First-principles data

Q: What does ωB97M-V//r2SCAN+rVV10 with a CCSD(T) cluster correction give for the etch step (*O)2SiF2 + HF(g) + H2O(g) → (*O)SiF3 + *OH + H2O(g) (HF breaking the Si-O back bond, with H2O as the proton's relay) on OH-terminated α-quartz SiO$_{2}$(0001) (9.7 geminal silanols/nm²) (1.44 nm² slab cell) (remark: not checked against measurements)?
A: The pre-reaction coadsorption energy of both molecules, negative when bound is -1.17 eV, the net reaction energy including product desorption, relative to the separated reactants is 0.01 eV and the reaction energy from the separated reactants to the adsorbed products, before desorption is -0.53 eV.